Simulation summary

r2SCAN run on HfNi2Cu (I4/mmm) finished: mean Bader charge (Hf) = 1.58 e, mean Bader charge (Ni) = -0.59 e, mean Bader charge (Cu) = -0.39 e
r2SCAN run on NaTmGe2O6 (C2/c) finished: mean electron effective mass = 0.43 electron masses
r2SCAN run on Tm2Ru3Ge5 (Ibam) finished: formation energy = -0.66 eV per atom
r2SCAN run on ScTiGe (I4/mmm) finished: magnetisation = 0.34 T, spin polarisation at Fermi level = 42 %